Simulation summary

Within AM05, ZnAuLaAs₂ (P3m1) is found to have an E_form of -0.62 eV/atom.
Rh₂OsTa (P4/mmm) was studied in RPA@PBEsol (remark: doubtful: it includes the strain energy of another functional's geometry), where its E_form equals -0.43 eV/atom.
TiVMoCo (F-43m) was studied in HSE06 (remark: doubtful: it includes the strain energy of another functional's geometry), where its E_form equals -0.08 eV/atom.
GaPd₃Ba₂ (Pmm2) was studied in PBEsol, where its E_form equals -0.53 eV/atom.
Sc4TeSe5 (C2) was studied in PET-OMAD-S (machine-learned potential), where its E_form equals -1.58 eV/atom.
Pt₂Ni₂W (C2/m) was studied in PBEsol, where its E_form equals -0.25 eV/atom.
C3ClN (P21/m) was studied in r2SCAN+rVV10+SOC, where its E_form equals 0.63 eV/atom.
AgV (P4/nmm) was studied in vdW-DF (remark: doubtful: it includes the strain energy of another functional's geometry), where its E_form equals 0.28 eV/atom.
SnInMg₂Sr (I4mm) was studied in PET-OMAD-S (machine-learned potential), where its E_form equals -0.41 eV/atom.
BaSbAs (Amm2) was studied in PBEsol, where its E_form equals -0.81 eV/atom.
Al₃CoFe₅Si₃ (Imm2) was studied in r2SCAN, where its E_form equals -0.32 eV/atom.
Within r2SCAN, Mg3Hg2Te5 (R3m) is found to have an E_form of -0.71 eV/atom.
Within PBEsol, CdIn2SiO6 (R3) is found to have an E_form of -1.81 eV/atom.
Within HSE06, NbSi₃C₄ (Cm) is found to have an E_form of 0.03 eV/atom.
PbPd₂Mn (Fm3̄m) was studied in optPBE-vdW, where its E_form equals -0.12 eV/atom.
Within PET-MAD-S 1.6 (machine-learned potential), In₂Ag₃La (Cmmm) is found to have an E_form of -0.34 eV/atom.
Within LDA, V6RhSi (Pm-3) is found to have an E_form of -0.41 eV/atom.
InAuZr (P6̄m2) was studied in PBEsol (remark: doubtful: the cell's symmetry or starting geometry may have kept it from a lower structure), where its E_form equals -0.46 eV/atom.
Sr2PdPtGe6 (Amm2) was studied in SevenNet-l3i5 (machine-learned potential), where its E_form equals -0.58 eV/atom.
Within r2SCAN, SnSr₃Li₄GeN₆ (Cm) is found to have an E_form of -0.64 eV/atom.
Within r2SCAN+D3(BJ)-ATM, Mo₇NbC₄ (P3m1) is found to have an E_form of -0.19 eV/atom.
ordered In₀.₅Ga₀.₂₅Al₀.₂₅As (P4̄m2) was studied in r2SCAN, where its E_form equals -0.44 eV/atom.
Within r2SCAN+rVV10, Cr₄TaTi (F4̄3m) is found to have an E_form of 0.04 eV/atom.
Within HSE06, ZnZrMg (P4/nmm) is found to have an E_form of -0.12 eV/atom.
ZrWAlC (P-3m1) was studied in BEEF-vdW, where its E_form equals -0.32 eV/atom.
Within PET-OMat-S (machine-learned potential), Cu₂BeGeSe₄ (I4̄2m) is found to have an E_form of -0.36 eV/atom.
Within r2SCAN, Mg₃GeS₄ (I4̄2m) is found to have an E_form of -1.19 eV/atom.
Zr2NiAl8 (P4/mmm) was studied in PBEsol, where its E_form equals -0.49 eV/atom.
Bi2O2ClBr (P4mm) was studied in LDA (remark: doubtful: it includes the strain energy of another functional's geometry), where its E_form equals -1.50 eV/atom.
RuMo₂Ti (Immm) was studied in r2SCAN, where its E_form equals -0.24 eV/atom.
Within SOGGA, WAlSeS3 (Amm2) is found to have an E_form of -0.48 eV/atom.
ordered Cs₀.₈Li₀.₂I (R3̄m) was studied in r2SCAN+SOC (remark: doubtful: it includes the strain energy of another functional's geometry), where its E_form equals -1.75 eV/atom.